First-principles data

Y2Au2Hg3 [C2/m] / r²SCAN / density: 12.23 g/cm³ / mean distance to the nearest neighbour: 2.903 Å / lattice constant a: 9.935 Å / lattice constant b: 4.550 Å / lattice constant c: 7.389 Å / β of the conventional cell: 107.5 °
Au2Cu3Al2, (001) thin film, film thickness ~13 Å, plane indexed on the ordered lattice, In replacing the outermost Al atoms / LDA / density of states within about 0.2 eV of the Fermi level: 0.322 states/eV per atom
CsHSe, (100) thin film, thickness ≈ 10 Å, indices referred to the ordered cell / HISS+SOC / calculated smallest direct gap: 3.823 eV
Ge2MgSb7Te14 [Pm], close dopant pair / r2SCAN+rVV10 (remark: doubtful) / interaction energy of the pair (negative for attraction): 0.230 eV
NiZnGa [P42/mmc] / HSE / density of states within about 0.4 eV of the Fermi level: 0.288 states/eV per atom / shear modulus (Hill average): 56.62 GPa / Young's modulus (Hill average): 145.3 GPa / elastic constant C11: 212.5 GPa / elastic constant C12: 33.42 GPa / elastic constant C13: 68.18 GPa
La2Ru3CoGa4 [C222] / HSE (remark: doubtful: the average over energy may be far from the value at the Fermi level itself, and can even change the other way) / density of states within about 0.4 eV of the Fermi level: 0.346 states/eV per atom
TiMo2S5Se [Cm], 2D sheet, 1 monolayer / HISS (remark: doubtful: this k-mesh is coarse for a metal) / ionization energy: 6.61 eV
TlCdSbCl6 [P312], (11-20) surface, 6.8 Å film / GGA-PBEsol / ionization energy: 7.02 eV
In7AlAs3Sb5 [P3m1], neutral Al(i), supercell of 48 atoms / r²SCAN / largest shift of a host atom: 0.337 Å
Hf2InN [R-3m], O(N), substituted fraction x = 1/7 / MACE-MPA-0 (machine-learned potential) / substitution energy: -1.07 eV
Ca4Pt3 [R-3m], neutral Pt(i), 28-atom simulation cell, Pt-rich chemical potentials / GGA-PBEsol / formation energy: -0.94 eV
Fe4Pt5 [I4/mmm] / r2SCAN+rVV10 / net magnetic moment: 1.66 μB/atom
LaPd2GaGe(100) [P4/nmm], 4.3 Å thin film / GGA-PBEsol / surface energy: 1.26 J/m2
hcp aluminum(10-11), 10.9 Å thin film / r2SCAN+D3(BJ)-ATM / work function: 4.15 eV; vs experimental value: Al (Fm-3m): work function = 4.2 eV (approximate)
Sr3La3ScSe8 [R-3m], neutral V(Se) (6-fold site), pure-element reservoirs, 30-atom supercell / WC (remark: doubtful: it includes the strain energy of another functional's geometry) / formation energy: 5.10 eV
Sr4SiGeO8 [F222] / HSE06+BSE / refractive index at 589 nm with excitons: 1.830